Compound; Case; Functional; Remark; +1/0 trap level above the valence band edge of 4H-SiC [eV]
C dangling bond (backed by three Si) near the interface of nitrided SiO2 on 4H-SiC(11-20); 0.8 Å on the 4H-SiC side of interface 1; TASK; "one site in one model; one charge is only metastable; the same calculation in HSE06 failed its lab check"; -0.56